Computed values

amorphous In-Ga-Zn oxide (In:Ga:Zn = 5:1:6), O atom (of those within 4 Å) whose 1s level changes most at an O vacancy holding one H (charge +1); r2SCAN (remark: such values missed their lab check; a learned potential made the glass; some sites include a lasting rearrangement of the glass); size of the quadrupole coupling C_Q of ¹⁷O (mean over the 7 sites where it's bonded to 1 In and 3 Zn): 2.63 MHz
activated complex in the gas-phase protolytic reaction between TiFI3 and HF that yields TiF2I2 and HI, along the singlet reaction coordinate; ωB97X-D3(BJ); H-I distance (forming bond): 1.81 Å; H-I Mayer bond order (forming bond): 0.58
H-capped 4H-SiC(000-1) with 1.0 H per nm² swapped for Br (one H on every top C before exchange), A = 0.98 nm² per surface cell; rev-vdW-DF2//r2SCAN+rVV10 (remark: on the hexagonally stacked one of this polytype's two terraces; r2SCAN+rVV10 missed its lab check on level shifts); shift of the vacuum level from the unmodified surface (against the potential deep in the slab): 0.43 eV
the reaction (Cp)* → cyclo[CCHCHCHCH]* + H* on Sc/Si-terminated ScSi(010) (axes c < a < b); optB88-vdW//rev-vdW-DF2 (remark: not checked against measurements); reaction energy (each species adsorbed separately): 0.38 eV
Ti-doped 2H-WS2 (P63/mmc) with 4.17% of W sites substituted (7.7×10²⁰ cm⁻³), layered bulk, neutral dopants in a periodic supercell, undoped r2SCAN+rVV10 lattice parameters, without SOC; TASK on r2SCAN+rVV10 geometries (remark: not checked against measurements; its carriers just fill a band of the ordered array, and might be free in a random alloy); calculated gap between the doped cell's filled and empty bands (at the sampled k-points): 0.112 eV
gaseous FeCp(CO), name: carbonyl(cyclopentadienyl)iron; G0W0@ωB97X-D3(BJ)//ωB97X-D3(BJ) (remark: not checked against measurements); binding energy of occupied level 25 (counted from the highest, with levels of like energy grouped): 34.2 eV
In-Ga-Zn oxide (amorphous, 1:1:4 metal atomic ratio), O atom (bonded to 2 Ga and 1 Zn; 2.82 Å from the defect) at an O vacancy holding one H (charge -1; as H on metal; the missing O was bonded to 1 In, 1 Ga and 2 Zn; nearest metals Ga at 1.9 Å, Zn at 2.1 Å, In at 2.4 Å, Zn at 2.6 Å and In at 3.3 Å); r2SCAN (remark: such values missed their lab check; a learned potential made the glass; it may ionize in a larger cell; metals trap two of the electrons, and in HSE06 such forms are almost never as stable as charge +1); quadrupole coupling C_Q of ¹⁷O: 4.07 MHz; field-gradient asymmetry η: 0.86
Nb3Al (Pm-3n), rearranged defect that began as N on Al's site; r2SCAN + defect scattering theory (remark: not checked against measurements; the lattice has imaginary phonons in one or more functionals; may not be converged with the cell's size; a host atom left its site as it relaxed; probably only metastable against splitting into two defects); residual resistivity in the dilute limit: 54.6 μΩ cm per at.%